DD-PBE0 gives oxygen vacancy (V_O) in amorphous indium gallium zinc oxide with In:Ga:Zn = 3:1:2 (168-atom sample no. 1, Fermi level at the conduction band minimum, against ½O2) (remark: a learned potential made the glass; not checked against measurements; corrected for the glass's own relaxation) a ΔE_f(min) + ΔE_m(long-range) for charge state +2 of 3.17 eV.

r²SCAN gives H_i defect in amorphous In-Ga-Zn oxide, cation ratio In:Ga:Zn = 2:1:2 (161-atom sample no. 6, Fermi level at the conduction band minimum, against ½H2) (remark: a learned potential made the glass; the activation energy is too high, to judge by measurements) a ΔE_f(min) + ΔE_m(long-range) for charge state +1 of 0.04 eV.

HSE06 (relaxed in HSE06) predicts that oxygen vacancy (V_O) in amorphous indium gallium zinc oxide with In:Ga:Zn = 2:1:1 (171-atom sample no. 6, Fermi level at the conduction band minimum, against ½O2) (remark: a learned potential made the glass; not checked against measurements) has a ΔE_f(min) + ΔE_m(long-range) for charge state +2 of 3.03 eV.

HSE predicts that interstitial hydrogen in amorphous indium zinc oxide (In:Zn = 2:1) (168-atom sample no. 4, Fermi level at the conduction band minimum, against ½H2) (remark: a learned potential made the glass; the activation energy is too high, to judge by measurements) has a ΔE_f(min) + ΔE_m(long-range) for charge state +1 of -0.26 eV.